Calculated properties

With DFT (PBEsol), we obtain for the (110) Y4AgAl3 surface in P4/mmm, no. 123 (7.5 Å slab) a work function of 3.63 eV.
Calculations on a neutral missing Ru atom (site 1 of 2) in Ti6Ru7Al16 in Fm-3m, no. 225 (29 atoms per supercell, pure elements as reference) with MACE-MPA-0 (machine-learned potential) yield a defect formation energy of 1.77 eV.
Calculations on Ba2PbZr3O9 in C2, no. 5 with TASK yield a mean electron mass of 0.68 electron masses.
Calculations on a Ta atom occupying an Al lattice site in rhombohedral lanthanum aluminium oxide in R-3c, no. 167 (site fraction 1/8) with mBEEF (remark: doubtful: differences from other cells or methods may come from unequal k-meshes, smearings or other settings) yield a largest spin moment on one atom of 1.009 μB.
With HSEsol, we obtain for the (100) surface of Ca2B2SiO7 in P-421m (7.1 Å film) an ionization potential of 6.97 eV.
With r2SCAN meta-GGA, we obtain for a Bi atom occupying a Cd lattice site (site 3 of 4) in Cd4Zn2Se3Te3 in P3m1, no. 156 (site fraction 1/12) a lattice constant a of 4.365 Å, a lattice constant c of 22.01 Å, a mean distance from the doped site to its 4 nearest neighbours of 2.986 Å and a change in volume per atom of 1.601 %.
Calculations on a Li atom occupying a Pd lattice site (12-fold site) in Pd5InGe in P4/mmm, no. 123 (site fraction 1/20) with DFT (PBEsol) yield a density of states within about 0.4 eV of the Fermi level of 0.304 states/eV per atom.
With r2SCAN meta-GGA, we obtain for a B atom occupying a C lattice site in Ti4NbC4 in I4/m, no. 87 (site fraction 1/16) a lattice constant a of 6.944 Å, a lattice constant c of 4.315 Å, a mean distance from the doped site to its 6 nearest neighbours of 2.205 Å and a change in volume per atom of 0.598 %.
Calculations on cotunnite-type MnF2 in Pnma with vdW-DF2 (remark: not the ground state) yield a calculated band gap of 2.04 eV. In experiments on MnF2 (phase not stated), the band gap is 9.9 eV (polymorph uncertain).
Calculations on Fe substituting for Ti (site 4 of 7) in HfTi7C4N4 in R3m (4.76% Fe) with r2SCAN meta-GGA yield a density of states within about 0.4 eV of the Fermi level of 0.280 states/eV per atom, a spin polarisation near the Fermi level of -4.09 %, a net spin moment of the cell of 4.412 μB and a largest spin moment on one atom of 3.406 μB.
With vdW-DF-cx, we obtain for neutral Ti on the Pt site (next to 2 Pt, 8 Si and 4 W) in TiWPt2Si4 in P4/mmm, no. 123 (32-atom host supercell) a density of states within about 0.4 eV of the Fermi level of 0.565 states/eV per atom.
Calculations on the (001) surface of CsVSe2 in C2/c (5.3 Å film) with HSE06 hybrid DFT yield a net moment of 0.50 μB per atom.